H1 I1 O1 Sr1(11-20) surface (No. 186), 8.4 Å thick film by r2SCAN+D4 => electron affinity 1.59 eV
LaLuO3 (P3m1), (11-20) surface, 5.6 Å film by PBEsol => electron affinity 1.44 eV